Simulation summary

DFT (r2SCAN) run on CaIrGa2Al2 [Pmma] finished: mean atoms-in-molecules (AIM) basin volume for Ca = 13.9 Å^3, mean atoms-in-molecules (AIM) basin volume for Ir = 32.8 Å^3, mean atoms-in-molecules (AIM) basin volume for Ga = 21.3 Å^3, mean atoms-in-molecules (AIM) basin volume for Al = 10.3 Å^3
DFT (r2SCAN) run on CaLa6Mg2 [C2/m] finished: volume = 36 Å^3/atom
DFT (r2SCAN) run on ZrPO4 [Cm] finished: mean atoms-in-molecules (AIM) basin volume for Zr = 10.3 Å^3, mean atoms-in-molecules (AIM) basin volume for P = 8.5 Å^3, mean atoms-in-molecules (AIM) basin volume for O = 15.5 Å^3
DFT (r2SCAN) run on MgOsO4 [Cmmm] finished: electron effective mass m* = 4.90 m0